Task: estimate the HSE06 ΔSCF on r2SCAN+rVV10 geometries result for a surface O atom (bonded to N of the adsorbate; 1.7 Å above the adsorbate-free surface's top heavy atom) beside reacted NF3 (split into NO (with O from the slab, on O) and 3 × F (on In)) on bare bixbyite In2O3(111) (coverage 0.56 per nm²) (remark: its lab check passed, but had no case like this; other products may be lower; less sure, as electrons probably drifted into a level that the hole pulls down).
Answer: core-level O 1s binding energy (from the vacuum level of the adsorbate-free surface, calibrated to one measured line) 539.01 eV and core-level O 1s binding-energy shift (relative to the substrate's own line) 4.11 eV

Q: What does r²SCAN give for a Zn atom (bonded to 4 O; 3.64 Å from the defect) at interstitial H (charge +1; as a hydroxyl; nearest metals Zn at 2.3 Å, Zn at 2.5 Å, In at 2.6 Å, In at 2.9 Å and Zn at 2.9 Å) in In-Zn-O in the amorphous phase (In:Zn at. ratio 1:3) (remark: not checked against measurements; a learned potential made the glass; includes a lasting rearrangement of the glass; without the cell's charged background, about 0.2 eV higher per unit of positive charge; with the core hole its sign may differ)?
A: The initial-state Zn 1s binding-energy shift (relative to its element's mean in the defect-free film) is -0.22 eV and the initial-state Zn 1s binding-energy shift (relative to the same atom without the defect) is 0.09 eV.